DFT results

PBEsol on HSE06 geometries predicts that a pair made of substitutional Pt and the F interstitial in silicon-I (charge 0, spin 1/2, about Cs symmetry, nucleus: Pt with 4 Si at 2.25 to 2.35 Å, part of the defect and with the most spin) (remark: not a gapped ground state in this method; sensitive to the k-mesh) has a net spin within the atom's Voronoi cell of 0.130 electrons.
r2SCAN-D4/SMD//B3LYP-D4 with no outer waters gives the aqueous conversion of [WO2F2(OH)2]²⁻ (distorted octahedral, singlet) to [WO3F2]²⁻ (trigonal bipyramidal, singlet) (balanced by liquid water) (remark: not checked against measurements) a ΔG°(25 °C) of 11.0 kJ mol⁻¹.
detailed balance with unit sticking on RPBE//rev-vdW-DF2 predicts that CH3CHCH2 adsorbed on Rh(211) (remark: the same calculation in rev-vdW-DF2 missed its lab check on binding energies) has a log10 k_des (s⁻¹) at 200 °C of 9.4, a log10 k_des (s⁻¹) at 300 °C of 10.7 and a log10 k_des (s⁻¹) at 400 °C of 11.6.
ωB97M-V//ωB97X-D3(BJ) gives the gas-phase dissociation CHCl⁻ → CCl + H⁻ (remark: not checked against measurements) a dissociation energy at 0 K of 3.78 eV.
DFT-r2SCAN gives an O atom (neighbours Ga at 1.82 Å (which has 4 O), In at 2.10 Å (4 O), In at 2.23 Å (5 O); 3.16 Å from the defect) at an O vacancy (charge +2; the missing O was bonded to 1 In and 2 Zn; nearest metals In at 2.3 Å, Zn at 2.5 Å, Zn at 2.8 Å, Ga at 3.2 Å and Ga at 3.4 Å) in InGaZnO4 in a low-density amorphous state at 4.75 g/cm³ (remark: such values missed their lab check; a learned potential made the glass) a ¹⁷O quadrupolar coupling constant C_Q of 4.41 MHz and a quadrupolar asymmetry parameter ηQ of 0.29.
scalar-relativistic PBE0 predicts that an isolated pair of neutral Cd and In atoms (lowest electronic state found, relative to the separate atoms) (remark: not checked against measurements) has a pair interaction energy at an interatomic distance of 0.35 Å of 8947.2 eV, a pair interaction energy at an interatomic distance of 0.4 Å of 6183.8 eV, a pair interaction energy at an interatomic distance of 0.45 Å of 4477.8 eV, a pair interaction energy at an interatomic distance of 0.5 Å of 3339.3 eV, a pair interaction energy at an interatomic distance of 0.6 Å of 1903.3 eV and a pair interaction energy at an interatomic distance of 0.7 Å of 1094.0 eV.
DFT-r2SCAN predicts that an In atom (neighbours O at 2.14, 2.15, 2.16, 2.17, 2.21 and 2.27 Å; nearest metal Zn at 3.20 Å; 4.55 Å from the defect) at an O vacancy (charge +1; the missing O was bonded to 2 In and 2 Zn; nearest metals In at 1.9 Å, Zn at 2.2 Å, In at 2.3 Å, Zn at 2.6 Å and In at 3.4 Å) in amorphous In-Ga-Zn oxide (In:Ga:Zn = 4:2:3) (remark: not checked against measurements; a learned potential made the glass; this method's Ga and In couplings were 30 to 70% too small in two measured radicals; the isotropic part lacks core polarization; this form is never the stable one in HSE06) has a Fermi contact term for ¹¹⁵In of 42.2 MHz, a smallest-magnitude eigenvalue of the In-115 hyperfine matrix of 40.0 MHz, a principal value of A(¹¹⁵In) with the second-largest magnitude of 40.3 MHz and a ¹¹⁵In hyperfine interaction along the principal axis of strongest coupling of 46.2 MHz.
optB88-vdW//r2SCAN+rVV10 gives the reaction O-H* + Hf(MeCp)2Me(OMe) → O-Hf(MeCp)2(OMe)* + CH4 (Hf(MeCp)2Me(OMe) = methoxo(methyl)bis(methylcyclopentadienyl)hafnium) at a full inhibitor layer of acetylacetone (enol) (bound by Hacac + OH* → C5H7O2* + H2O; 3.3 per nm²) on a-HfO2 (6.7 OH/nm²) (in-plane cell area 1.19 nm²) (remark: not checked against measurements; a surface atom is drawn up, over an unknown barrier; one patch of a glass that a learned potential made; the separated products may be too high) a ΔE_rxn (separated reactants → separated products) of -0.26 eV.
ωB97M-V//ωB97X-D3(BJ) predicts that gaseous SiF3(OEt) (name: ethoxytrifluorosilane) (remark: not checked against measurements) has an ionisation energy (vertical) of 11.71 eV and an AIE of 10.75 eV.
DFT-r2SCAN gives Na diffusing interstitially in 4H-silicon carbide (path: the lowest for long-range travel within one plane, charge +1) (remark: not checked against measurements) a migration energy barrier of 2.83 eV, a ΔVm (> 0 if the migration barrier rises under compression) of 3.3 Å³, a strain derivative of the migration barrier for biaxial strain in the (001) plane (tensile positive) of 110 meV/%, a min. dE_m/dε over orientations (uniaxial stress ∥ [100], tensile ε > 0) of 31 meV/% and a maximum strain derivative of the migration barrier over orientations, uniaxial stress along [100] (tensile strain positive) of 55 meV/%.
HSE06 on r2SCAN geometries gives the twin lamella three spacings thick on (111) in C (Fd-3m) (both faces together) (remark: not checked against measurements) a planar fault energy of 269 mJ/m².
RPBE//rev-vdW-DF2 predicts that Si3H8 adspecies on the Si-terminated (011) surface of IrSi (cell axes b < a < c) (remark: the same calculation in rev-vdW-DF2 missed its lab check; some starts fell apart, so it may be short-lived) has a surface binding energy of the adsorbate, Eb (negative if bound) of 0.42 eV and a ΔEf [SiH4(g)/H2(g) reference] of 0.62 eV.
optB88-vdW//rev-vdW-DF2 gives the reaction Al(C2H5)3* → Al(C2H5)2* + C2H5* on Al-terminated RuAl(100) precovered with 15.8 O per nm² (1.07 nm² cell) (remark: the same calculation in rev-vdW-DF2 missed its lab check on clean surfaces' barriers; the surface itself rearranges; may include a further rebuilding of the surface) an energy of the activated complex relative to the reactant in the gas phase of -2.16 eV.
r2SCAN+rVV10 predicts that the reaction RuCpEt(CO)2 → C9H9O2Ru* + H* (by C-H scission; RuCpEt(CO)2 = dicarbonyl(cyclopentadienyl)(ethyl)ruthenium) on bare Mo(110) surface (in-plane cell area 1.12 nm²) has a C–H separation at the saddle point for the bond that breaks of 1.38 Å, a lower bound on the imaginary frequency of the transition state of 603 cm^-1 and a ΔZPE‡ relative to the separated reactants of -0.28 eV.
ωB97X-D3(BJ) predicts that the reactant complex (RC) for the abstraction TiBr4(g) + SiCl3(g) → TiBr3(g) + SiBrCl3(g) (in the doublet electronic state) has a Ti–Br distance (bond broken in the reaction) of 2.32 Å, a Mayer bond order of the Ti–Br bond broken in the reaction of 1.18, a Si-Br bond distance (bond that forms during the reaction) of 3.15 Å and a silicon-bromine bond order from Mayer analysis for the bond that the reaction forms of 0.09.
RPBE at r2SCAN's lattice predicts that the C interstitial in zincblende SiGe (an ordered alloy, charge 0, C2v symmetry, local vibrational mode: the highest of 3) has a harmonic frequency calculated in the 64-atom host supercell with one k-point of 992 cm^-1.